Simulation summary

## the reaction NiCl2* + Al* → AlCl* + NiCl* on Al-terminated Ni2Al3(10-11)
r2SCAN+rVV10//rev-vdW-DF2 results
remark: this method puts whole depositions too far uphill
reaction energy relative to isolated adsorbed species, without coadsorbate interactions: 0.18 eV

## 4H-CSi (P6_3mc, No. 186), Mn-on-Si substitution, 4H polytype, quasi-cubic Si site, q = -1, spin moment 4 μB, defect density 1e20 cm⁻³, without phonon-carrier scattering, isotropic average
r2SCAN + T-matrix and Boltzmann transport results
remark: this method missed its lab check on dopants that give free carriers; the defect's scattering is probably a little low; leaves out scattering by the defect's spin or reorientation; rough, as its electronic state depends on the k-points; sensitive to a small gap between the defect's levels
κ_lat at 300 K with the defect modeled as a pure force-constant perturbation: 197 W/(m·K)

## gas-phase abstraction Al(CH3CH(CH3)O)(CH3)2 + H → Al(CH3C(CH3)O)(CH3)2 + H2
r2SCAN-D4//ωB97X-D3(BJ) results
remark: the same calculation in ωB97M-V missed its lab check on activation energies
ΔH‡ (298 K, doublet path, vs. separated reactants): -14.1 kJ mol⁻¹

## Ru2Al3 (I4/mmm), In migration by the vacancy mechanism, on Al's site, paired with a vacancy of Al
DFT (r2SCAN) results
remark: this method missed its lab check; an upper bound
activation energy of diffusion at a fixed vacancy concentration: 1.20 eV

## interstitial H near the interface of amorphous Y2O3 on amorphous SiO2, 1.3 Å into the amorphous SiO2 from interface 1, bonded to 1 O at charge +1, bonded to 1 Si at charge -1, Fermi level at the VBM of amorphous Y2O3, against H2 molecules
DFT (r2SCAN) results
remark: one site in one model; includes a wider rearrangement of the stack; not converged with the cell's size; not checked against measurements
formation energy, charge state -1: 2.46 eV

## extra O atom at an interstitial site near the amorphous SiO2/amorphous InGaZnO4 interface, 1.8 Å into the amorphous InGaZnO4 from interface 1, bonded to 1 In + 1 Si + 1 Zn at charge +2, bonded to 1 In + 1 Si + 1 Zn at charge -2
hybrid DFT (HSE06) results
remark: one site in one model; the defect moves or rebonds away from this site; not converged with the cell's size; its depth differs with its charge; this method missed its lab check; includes rebonding
ε_vert(+2→+1) − E_VBM(a-InGaZnO4): 3.01 eV
structural relaxation energy after vertical charging, q = +2 to q = +1: 2.04 eV
ε_vert(+1→+2) − E_VBM(a-InGaZnO4): -0.12 eV
structural relaxation energy after vertical charging, q = +1 to q = +2: 1.09 eV
mass-weighted distortion ΔQ (+2/+1): 7.2 amu^½ Å

## O3 adsorbed at the bare (001) face of monoclinic WO3, coverage 0.92 × 10¹⁴ cm⁻², molecular state
RPBE-D3//r2SCAN+rVV10 results
energy of adsorption, negative when adsorption is favorable: -0.28 eV

## (0001)-oriented beta-Si3N4 with surface concentrations of 6.0 NH2/nm2 and 6.0 NH/nm2, reaction N-H* + Y(MeCp)3 → N-Y(MeCp)2* + MeCpH (first ligand exchange), simulation box cross-sectional area: 1.50 nm2
transition-state theory on r2SCAN+rVV10 results
remark: this method missed its lab check on barriers
log10 surface reaction rate constant (s⁻¹, from the adsorbed state, 100 °C): -9.2
log10 surface reaction rate constant (s⁻¹, from the adsorbed state, 200 °C): -4.7
log10 surface reaction rate constant (s⁻¹, from the adsorbed state, 300 °C): -1.7
log10 surface reaction rate constant (s⁻¹, from the adsorbed state, 400 °C): 0.4

## polar orthorhombic (Pca21) Hf0.5Zr0.5O2 with Sc on 9.38% of the cation sites and V on 9.38% of the cation sites, stress-free, one quasi-random Hf13Zr13Sc3V3O64 cell, single domain, axis 1 the long one and 3 along the polarization as counted from fluorite
DFT-PBEsol results
remark: not checked against measurements
piezoelectric tensor component e31: -1.50 C/m2
piezoelectric tensor component e32: -1.01 C/m2
piezoelectric tensor component e15: -0.86 C/m2
piezoelectric tensor component e24: 0.35 C/m2

## MgZn3Se4 (P-43m), Cr on Mg's site, an ordered alloy
DD-RSH-CAM results
remark: this method missed its lab check on levels
zero-phonon line (ZPL) for electron capture at q = +1: 2.85 eV
Franck–Condon shift for electron capture at charge +1: 0.43 eV
mean phonon energy of the q → q − 1 electron-capture transition with q = +1: 25 meV
lower bound on the Huang–Rhys factor S for electron capture in charge state +1: 17.5
classical barrier height Eb for radiationless electron capture at defect charge +1: 3.36 eV
photoluminescence peak energy for radiative recombination of a conduction-band electron with the defect in charge state +1: 2.41 eV

## InAl3P4 (P-43m), H on P's site, an ordered alloy
DD-RSH-CAM results
shortest H–Al bond length, q = +2: 1.76 Å
hydrogen displacement from the lattice site in the +2 charge state: 0.89 Å
shortest H–Al bond length, q = 0: 1.83 Å
hydrogen displacement from the lattice site in the 0 charge state: 1.31 Å
shortest H–Al bond length, q = -1: 1.70 Å
hydrogen displacement from the lattice site in the -1 charge state: 1.25 Å

## amorphous multicomponent oxide with In, Ga and Zn cations in a mole ratio of 1:1:2, O atom (bonded to 1 In and 3 Zn; to 1 In and 2 Zn without the defect; 3.90 Å from the defect) at interstitial H (charge +1; as a hydroxyl; nearest metals Zn at 2.3 Å, Zn at 2.4 Å, Ga at 2.8 Å, Zn at 3.1 Å and Ga at 3.2 Å)
HSE06 on r2SCAN geometries results
remark: such values missed their lab check; a learned potential made the glass
¹⁷O NMR quadrupolar coupling parameter C_Q: 3.34 MHz

## second intermediate in the aqueous cleavage of the Si-O bond of Si(OH)3-OB(OH)3⁻ (a cluster model of borosilicate glass) by F⁻ with NH4⁺, 3 further explicit waters, etchant at 1 mol/L, its parts already together, associative path; at this point: adduct
B3LYP-D4/C-PCM results
Si–O(leaving group) distance: 1.869 Å
Si-F bond length (entering group): 1.712 Å
angle between the newly formed bond and the leaving-group bond: 176 degrees

## AlN, Ti–Be defect pair (Ti_Al–Be_Al), defect charge +1, Cs point symmetry
HSE06 at r2SCAN's lattice results
⟨d(Be–N)⟩ over 2 N neighbors of the defect Be: 1.699 Å

## rhombohedral BaTiO3 (R3m), La on Ba's site
hybrid DFT (HSE06) results
remark: not converged with the cell's size; this method missed its lab check on levels
ZPL energy for hole capture by the 0 charge state: 3.67 eV
reorganization energy for hole capture by the q = 0 defect: 1.09 eV
⟨ħω⟩ (h⁺ capture, initial q = 0): 74 meV
Huang–Rhys factor S (lower bound, hole capture, q = 0): 14.9
classical NMP hole-capture barrier (initial charge state 0): 1.52 eV
luminescence peak if a centre of charge 0 captures a hole radiatively: 2.58 eV

## rhombohedral perovskite AlLaO3, N–Hf defect pair (N_O–Hf_Al), charge +2, C1 symmetry, local vibrational mode: the only one found about its light atoms
DFT (r2SCAN) results
remark: its lab check passed, but had no case like this
harmonic frequency ω: 906 cm^-1
harmonic vibrational frequency with the defect's ¹⁴N replaced by ¹⁵N: 891 cm^-1

## cubic HfN (Fm-3m, No. 225), vacancy-mediated migration of Rh, substitutional on the Hf site, paired with V_Hf
optB86b-vdW on r2SCAN geometries results
remark: the same calculation in r2SCAN missed its lab check
activation energy of diffusion at a fixed vacancy concentration: 2.83 eV

## La on Hf's site in a stack of amorphous HfO2 and amorphous SiO2 between TiN(001) electrodes with 1.7 more O per nm², 5.9 Å from the electrode's outer plane at interface 1 (with the amorphous HfO2), in the amorphous HfO2, at a site bonded to 7 O, 8.6×10¹³ per cm²
LAK results
remark: one site in one model; includes another atom's leaving its site; includes a wider rearrangement of the stack; not checked against measurements
E_form at the electrode EF vs. dhcp La and hcp Hf: -1.29 eV

## monoclinic Ga2O3, H–Zn defect pair (H_i–Zn_Ga), most stable configuration of each charge state
hybrid DFT (HSE06) results
remark: not checked against measurements
algebraically smallest eigenvalue of Pij, the elastic dipole tensor, in the 0 charge state (positive if the crystal expands): 4.5 eV
second-largest principal component of the elastic dipole tensor for charge state 0 (positive if the defect expands the lattice): 5.5 eV
largest principal value of the elastic dipole tensor in charge state 0 (positive for lattice expansion): 7.4 eV

## near-interface C_O plus H in an a-Al2O3/a-InGaZn4O7 stack, z = 0.3 Å into amorphous Al2O3, with z = 0 at interface 1
TASK results
remark: one site in one model; a metastable level in HSE06; the passivant doesn't stay bonded at the defect; a nearby site is lower; a lower state of another sort isn't counted; includes a wider rearrangement of the stack; an unsure charge correction; the same calculation in HSE06 missed its lab check
(+7/+6) charge transition level above the VBM of amorphous InGaZn4O7: 1.80 eV

## α-Al2O3, N–Mg defect pair (N_O–Mg_Al), charge +2, atom: N with 2 O at 1.49 to 1.50 Å, 2 Al at 2.09 to 2.20 Å and 1 Mg at 2.13 Å, part of the defect
HSE06 ΔSCF on r2SCAN geometries results
remark: such values missed their lab check
N 1s XPS chemical shift vs. N on the O site (q = -1): 8.37 eV

## arsenic on the gallium site near the interface of Al2O3 on cation-terminated In0.5Ga0.5As(001), interface 2: In0.5Ga0.5As(001)/Al2O3, lower In0.5Ga0.5As face, cation termination, 9.3 Å into In0.5Ga0.5As
TASK results
remark: one site in one model; the same calculation in HSE06 missed its lab check
thermodynamic charge-state transition energy (+2/+1) from the valence band top of In0.5Ga0.5As: 0.07 eV
thermodynamic charge-state transition energy (+1/0) from the valence band top of In0.5Ga0.5As: 0.42 eV

## wurtzite GaN with In on 16.7% of the cation sites, (0001) film at -1% biaxial strain, one quasi-random Ga40In8N48 cell, uniform polarization reversal through the layered hexagonal structure
DFT (LDA) results
remark: the same calculation in r2SCAN+rVV10 missed its lab check; real films switch at far lower fields
intrinsic Ec from the steepest slope of the path (forward): 48.8 MV/cm
intrinsic coercive field from the maximum slope of the switching path, backward: 49.0 MV/cm

## otherwise H-covered Si(110), band of the Si-H stretch of SiH2 bonded to Cl and Ge (the higher in wavenumber of 2 such; one mode per cell) at the reacting site after the step SiH2Cl2(g) → SiH2Cl* + Cl* (at two bonded surface atoms (bare Si and bare Ge)), 1.3 nm² cell
rev-vdW-DF2 results
remark: not checked against measurements; the product may have lower forms
integrated IR absorption intensity per cell, polarised along the surface normal: 0.5 km/mol

## layered hexagonal AlN alloyed with Zn and Ge (16.7% and 16.7% of the cation sublattice, respectively), flat layers imposed, zero external stress, random alloy modelled by one Al32Zn8Ge8N48 SQS
r2SCAN+rVV10 results
average Bader charge of Al: 2.52 e
average Bader charge of Zn: 1.16 e
average Bader charge of Ge: 2.13 e
average Bader charge of N: -2.23 e

## monoclinic Hf0.5Zr0.5O2, space group P21/c, with La on 12.5% and W on 6.25% of cation sites, zero external stress, random alloy modelled by one Hf13Zr13La4W2O64 SQS
DFT (LDA) results
remark: not checked against measurements; the monoclinic phase is strongly distorted
ΔE relative to the polar Pca2_1 phase: -17.1 meV per formula unit

## bare tetragonal SrTiO3(001), TiO2-ended, ordered monolayer of the alcohol C12H26O (R-OH → RO* + H*, R = dodecyl, H* on a surface anion)
rev-vdW-DF2 results
remark: this kind of calculation missed its lab check; at one density or more, protons moved, so the layer isn't quite the equation's product
energetically most favourable coverage on a per-molecule basis, of 3.3 and 4.95: 3.30 molecules/nm²

## cubic C (Fd-3m, No. 227), O–vacancy pair (V_C–O_C), spin-polarized, total moment 3 μB at charge state -1 and 2 μB at charge state -2
DD-r2SCAN results
remark: the spin is unsure; a lower electronic state was found; from an extrapolated curve; such barriers missed their lab check, and real ones can be far lower
classical electron capture barrier at charge -1 from the configuration coordinate diagram: 0.05 eV

## OZn, Li–Al defect pair (Li_Zn–Al_Zn), charge 0, Cs symmetry, atom: the defect's Al, with 4 O as neighbours
DFT (r2SCAN) results
on-site IFC along the stiffest principal axis (rest of the lattice fixed): 27.9 eV/Å²
on-site force constant along the intermediate principal axis (all other atoms fixed): 24.7 eV/Å²
smallest eigenvalue of the on-site force-constant matrix with all other atoms held fixed: 22.4 eV/Å²

## am-HfO2 with a surface F concentration of 6.7 at./nm², surface O atom (bonded to 2 Hf, and to Si of the adsorbate; 2.8 Å below the adsorbate-free surface's top heavy atom) beside intact adsorbed SiF4, coverage 0.84 × 10¹⁴ cm⁻²
HSE06 ΔSCF on r2SCAN+rVV10 geometries results
remark: its lab check passed, but had no case like this; one small patch, and a learned potential made the glass; the surface is metastable, as it has a lower form; a bond of the surface opens
O 1s BE (vs. E_vac of the adsorbate-free surface, one-point calibration to experiment): 536.60 eV
O 1s BE shift from the substrate signal: 0.97 eV

## clean diamond(001)-2×1 slab, neutral Ge atom on C's site, slab model with a 1.01 nm² lateral cell
r2SCAN+rVV10 results
remark: this method missed its lab check; its electronic state is in doubt
E(layer 2) − E(layer 9): -3.24 eV
third-layer segregation energy between the dimer rows, referenced to the ninth layer, negative if favourable: -2.58 eV

## amorphous gallium zinc oxide with an atomic Ga:Zn ratio of 2:1, Ga atom (bonded to 5 O; 3.79 Å from the defect) at an O vacancy (charge 0; the missing O was bonded to 2 Ga and 1 Zn; nearest metals Ga at 1.5 Å, Ga at 1.6 Å, Zn at 1.6 Å, Zn at 3.7 Å and Ga at 3.8 Å)
HSE06 on r2SCAN geometries results
remark: such values missed their lab check; a learned potential made the glass
⁷¹Ga NMR quadrupolar coupling parameter C_Q: 14.6 MHz